Simulation summary

## amorphous HfO2 with 6.7 OH per nm², reaction C2H6ClOSi* + H* → C2H7ClOSi at a full inhibitor layer of dichlorodimethylsilane (bound by SiMe2Cl2 + H* → SiC2H6Cl* + HCl; 3.3 per nm²), 1.19 nm² cell
transition-state theory on r²SCAN+rVV10 results
remark: this method missed its lab check on layers' densities and losses; one patch of a glass that a learned potential made; the saddle may be that of another motion
activation energy of the forward reaction from the local Arrhenius slope at 250 °C: 0.79 eV
log₁₀(A$_f$/s⁻¹) at 250 °C: 13.9
log10 k$_{fwd}$ (k$_{fwd}$ in s⁻¹) at 250 °C: 6.3
lg(k$_{rev}$/s⁻¹), T = 250 °C: 11.4